First-principles data

r2SCAN ΔSCF on r2SCAN+rVV10 geometries predicts that a surface Si atom (bonded to 3 Si, and to Mo of the adsorbate; 1.2 Å below the adsorbate-free surface's top heavy atom) beside reacted MoO2Cl2 (split into ClMoO2 (on Si) and Cl (on Si)) on Si(111)-2×2 with adatoms plus rest atoms, clean (adsorption density 0.65 nm⁻²) (remark: its lab check passed, but had no case like this; the real surface's full reconstruction is left out; other products may be lower) has an initial-state contribution to the substrate-referenced silicon 2p3/2 binding-energy shift of -0.19 eV.
r2SCAN ΔSCF on r2SCAN+rVV10 geometries predicts that a Si atom (in C6H18ClInSbSi2; bonded to 3 C and Sb; one of 2 alike) of the adsorbed product of the step O-InCl2* + Sb(SiMe3)3 → O-InCl(Sb(SiMe3)2)* + SiMe3Cl (earlier: InCl3 monomer binds at O-H and loses Cl as HCl) on (101) face of alpha-cristobalite SiO₂ carrying 4.9 hydroxyls per square nanometre as single silanols (adsorption density 0.61 nm⁻²) (remark: its lab check passed, but had no case like this; the product may have lower forms) has an initial-state contribution to the substrate-referenced silicon 2p3/2 binding-energy shift of -1.86 eV.